First-principles data

baddeleyite-type HfO<sub>2</sub>, complex of hafnium-site yttrium and oxygen-site carbon by DFT-HSE06 (remark: C_O–Y_Hf(+5) has rearranged away from the named sites; C_O–Y_Hf(+5) may not be converged) → net spin moment (charge +5) 0 μB
Ag<sub>2</sub>In<sub>2</sub>SeS<sub>3</sub>(110) [C2], Se-terminated, with In beneath, from the bulk band edges by r2SCAN+rVV10 → ionization potential 5.72 eV
C<sub>9</sub>H<sub>7</sub>NO<sub>4</sub>Zn [C2/c], vacant oxygen site, 8f site at (0.06, 0.1, 0.57), in equilibrium with the host's decomposition products by r2SCAN+rVV10 with HSE06 band edges → formation energy with Fermi level in mid gap 1.93 eV
Li<sub>7</sub>NbO<sub>6</sub> (lithium niobium oxide) [R3], niobium-on-lithium antisite defect, site at 0 0 0, multiplicity 3, Wyckoff letter a by r2SCAN with HSE06 band edges (remark: The perfect crystal gains by a distortion that a defect or a carrier set off in another calculation, so it is probably unstable at 0 K, and these numbers are for the undistorted form) → unpaired electrons (charge -2) 0.00
ZnRh<sub>2</sub>Se<sub>4</sub> (zinc rhodium selenide) [Fd-3m], zinc interstitial by DFT-HSE06 (remark: further charges may be stable) → transition level above valence band (+2/+1) 0.60 eV, transition level below conduction band (+2/+1) 0.73 eV, transition level above valence band (+1/0) 0.67 eV, transition level below conduction band (+1/0) 0.66 eV
TaRuAs (tantalum ruthenium arsenide) [F-43m], (111) facet, As-terminated, with Ru beneath by DFT-r2SCAN → work function 5.03 eV
RbDyO2 [R-3m], O vacancy by DD-RSH-CAM (remark: further charges may be stable; 4f levels left out) → transition level above valence band (+2/+1) 3.81 eV, transition level below conduction band (+2/+1) 2.89 eV, transition level above valence band (+1/0) 5.28 eV, transition level below conduction band (+1/0) 1.41 eV
TaSb (tantalum antimonide) [P4/nmm] by r2SCAN+rVV10 → formation energy -0.12 eV/atom
hafnon (HfSiO<sub>4</sub>), complex of silicon-site phosphorus and silicon-site phosphorus by DFT-HSE06 (remark: some electrons of P_Si–P_Si(-4) may be the host's own; P_Si–P_Si(-4) may not be converged; some electrons of P_Si(-3) may be the host's own) → binding energy (positive if they attract) (P_Si(-3) + P_Si(-1) → P_Si–P_Si(-4)) -0.28 eV
NaDySe<sub>2</sub> (sodium dysprosium selenide) [R-3m], vacant dysprosium site by r2SCAN+rVV10 with HSE06 band edges (remark: further charges may be stable) → zero phonon line (electron capture at charge -2) 1.42 eV, relaxation energy (electron capture at charge -2) 0.48 eV, mean phonon energy (electron capture at charge -2) 19 meV, lower bound on the Huang Rhys factor (electron capture at charge -2) 25.0, classical barrier to nonradiative capture (electron capture at charge -2) 0.47 eV, emission peak if radiative (electron capture at charge -2) 0.94 eV
Sr<sub>2</sub>P<sub>2</sub>S<sub>6</sub> [P2<sub>1</sub>/c], sulfur-site selenium, Wyck. 4e, frac. coords [0.28, 0.69, 0.96] by r2SCAN with HSE06 band edges (remark: further charges may be stable) → transition level above valence band (+1/0) 0.36 eV, transition level below conduction band (+1/0) 3.91 eV
intermetallic NiPt(10-11) [R-3m], Pt-terminated, with Ni beneath by DFT-r2SCAN → work function 5.15 eV